Relaxed structures from a DFT study of a vacancy of Se next to a vacancy of Se in ZnSe (F-43m)

They can include metastable forms, forms that only their symmetry keeps from distorting, and reference structures, such as a clean host or a free molecule. Many lattices were held, and may come from another functional. Learned potentials proposed many of the starting structures, and made any amorphous part.

A supercell with the defect (106 Se and 108 Zn atoms, charge +2), relaxed in r2SCAN:
214
Lattice="0 16.9995 0 -16.9995 0 0 0 0 16.9995" pbc="T T T"
Zn -11.325 0.007 0
Zn -14.168 2.856 0.007
Zn -16.941 5.749 0.021
Zn -11.358 5.676 0.007
Zn -8.511 8.504 0.004
Zn -11.338 11.331 0.005
Zn -5.643 11.362 0.047
Zn -8.49 14.168 0.007
Zn -2.857 14.151 0.038
Zn -5.676 16.984 0.003
Zn -14.217 8.473 0.075
Se -15.58 1.418 1.412
Se -9.923 1.425 1.43
Se -4.249 1.418 1.414
Se -7.084 4.247 1.421
Se -1.365 4.222 1.375
Se -12.819 4.318 1.44
Se -9.923 7.088 1.414
Se -4.267 7.105 1.437
Se -12.765 9.918 1.422
Se -7.073 9.912 1.417
Se -9.915 12.745 1.415
Se -7.035 15.534 1.434
Se -12.741 15.585 1.42
Se -1.412 15.581 1.41
Se -15.828 7.304 1.519
Se -4.08 12.589 1.465
Se -15.56 12.768 1.455
Zn -0.369 9.454 2.268
Zn -3.149 5.283 2.49
Zn -2.372 11.022 2.623
Zn -5.704 2.788 2.827
Zn -0.01 2.772 2.848
Zn -11.362 2.867 2.82
Zn -8.521 5.661 2.819
Zn -14.261 5.824 2.788
Zn -11.331 8.512 2.825
Zn -8.504 11.33 2.828
Zn -5.57 14.076 2.811
Zn -11.333 14.152 2.832
Zn -14.164 16.997 2.828
Zn -8.495 16.967 2.815
Zn -2.844 16.979 2.817
Zn -5.712 8.536 2.894
Zn -14.164 11.294 2.885
Zn -0.017 14.187 2.859
Se -12.74 1.414 4.236
Se -1.418 1.384 4.249
Se -15.577 4.254 4.201
Se -9.926 4.257 4.244
Se -12.765 7.102 4.23
Se -7.104 7.085 4.247
Se -15.697 9.892 4.183
Se -9.919 9.921 4.248
Se -4.148 9.933 4.154
Se -7.061 12.736 4.225
Se -1.412 12.717 4.211
Se -9.911 15.568 4.244
Se -4.238 15.561 4.236
Se -7.096 1.396 4.25
Se -4.273 4.226 4.283
Se -12.759 12.747 4.254
Se -15.572 15.585 4.253
Zn -14.191 8.534 5.584
Zn -5.634 11.345 5.619
Zn -16.942 11.399 5.631
Zn -2.824 14.14 5.639
Zn -14.135 2.818 5.651
Zn -8.513 2.828 5.656
Zn -2.826 2.767 5.657
Zn -11.347 5.674 5.653
Zn -5.721 5.681 5.664
Zn -8.516 8.512 5.677
Zn -11.337 11.34 5.667
Zn -14.151 14.175 5.676
Zn -8.485 14.156 5.654
Zn -16.987 16.982 5.681
Zn -11.319 16.996 5.66
Zn -5.668 16.971 5.65
Zn -16.663 5.321 6.017
Zn -3.164 8.839 6.008
Se -15.579 1.429 7.074
Se -9.916 1.418 7.082
Se -4.257 1.4 7.078
Se -7.091 4.247 7.08
Se -1.457 4.223 7.108
Se -12.756 4.258 7.077
Se -4.264 7.049 7.111
Se -15.57 7.126 7.094
Se -9.93 7.087 7.073
Se -12.781 9.913 7.052
Se -7.051 9.919 7.052
Se -1.368 9.951 7.094
Se -9.908 12.746 7.073
Se -4.236 12.738 7.072
Se -15.568 12.766 7.099
Se -12.738 15.592 7.084
Se -7.08 15.572 7.077
Se -1.418 15.565 7.068
Zn -14.157 0.007 8.499
Zn -16.994 2.793 8.537
Zn -11.333 2.831 8.5
Zn -5.677 2.82 8.498
Zn -14.138 5.675 8.526
Zn -8.522 5.666 8.497
Zn -11.349 8.512 8.477
Zn -5.711 8.503 8.532
Zn -0.019 8.498 8.547
Zn -14.153 11.337 8.498
Zn -8.49 11.33 8.484
Zn -2.822 11.36 8.526
Zn -16.992 14.181 8.503
Zn -11.321 14.166 8.498
Zn -5.668 14.156 8.492
Zn -8.499 16.993 8.495
Zn -2.835 16.975 8.493
Zn -2.826 5.668 8.567
Se -12.747 1.422 9.919
Se -7.087 1.413 9.916
Se -1.427 1.396 9.922
Se -4.261 4.239 9.922
Se -15.581 4.252 9.913
Se -9.923 4.25 9.919
Se -12.739 7.095 9.923
Se -7.106 7.076 9.925
Se -1.414 7.08 9.944
Se -15.576 9.919 9.912
Se -9.921 9.92 9.897
Se -4.254 9.919 9.907
Se -7.083 12.747 9.909
Se -12.74 12.75 9.915
Se -1.409 12.768 9.924
Se -15.575 15.594 9.918
Se -9.911 15.583 9.917
Se -4.257 15.576 9.912
Zn -16.986 0 11.345
Zn -11.326 0.001 11.334
Zn -14.157 2.834 11.341
Zn -8.505 2.826 11.333
Zn -2.844 2.814 11.338
Zn -16.981 5.657 11.349
Zn -11.331 5.666 11.346
Zn -5.686 5.655 11.337
Zn -14.162 8.505 11.335
Zn -8.53 8.502 11.336
Zn -2.857 8.504 11.329
Zn -11.321 11.342 11.335
Zn -5.673 11.342 11.328
Zn -16.983 11.352 11.319
Zn -14.148 14.175 11.33
Zn -8.498 14.167 11.332
Zn -2.844 14.173 11.336
Zn -5.675 16.994 11.334
Se -1.413 4.237 12.741
Se -4.259 7.08 12.744
Se -7.094 9.923 12.74
Se -1.418 9.926 12.717
Se -15.575 12.753 12.748
Se -1.419 15.583 12.749
Se -15.579 1.429 12.761
Se -9.919 1.419 12.758
Se -4.257 1.408 12.759
Se -7.094 4.247 12.757
Se -12.756 4.26 12.76
Se -15.576 7.087 12.755
Se -9.933 7.09 12.769
Se -12.748 9.919 12.751
Se -9.907 12.749 12.757
Se -4.256 12.749 12.751
Se -12.744 15.589 12.755
Se -7.081 15.578 12.756
Zn -2.848 5.634 14.125
Zn -5.693 8.498 14.135
Zn -0.001 8.531 14.114
Zn -2.819 11.333 14.126
Zn -16.987 14.183 14.146
Zn -14.156 0.008 14.173
Zn -16.994 2.844 14.178
Zn -11.339 2.838 14.171
Zn -5.682 2.821 14.163
Zn -14.157 5.672 14.183
Zn -8.519 5.658 14.169
Zn -11.353 8.504 14.19
Zn -14.151 11.342 14.157
Zn -8.498 11.335 14.181
Zn -11.327 14.168 14.164
Zn -5.671 14.16 14.176
Zn -8.503 16.996 14.171
Zn -2.844 16.983 14.171
Se -1.391 7.07 15.536
Se -12.755 1.431 15.599
Se -7.085 1.412 15.594
Se -1.406 1.401 15.57
Se -4.25 4.25 15.584
Se -15.595 4.28 15.605
Se -9.932 4.257 15.6
Se -12.789 7.105 15.619
Se -7.092 7.092 15.577
Se -15.592 9.903 15.586
Se -9.92 9.918 15.591
Se -4.26 9.94 15.563
Se -12.748 12.749 15.584
Se -7.065 12.738 15.604
Se -1.438 12.76 15.57
Se -15.577 15.58 15.583
Se -9.911 15.58 15.593
Se -4.246 15.565 15.6
Zn -3.055 8.259 16.725
Zn -16.803 11.557 16.819
Zn -8.514 2.824 16.998
Zn -2.832 2.79 16.96
Zn -5.715 5.646 16.965
Zn -14.14 14.183 16.994
Zn -16.991 16.992 16.997
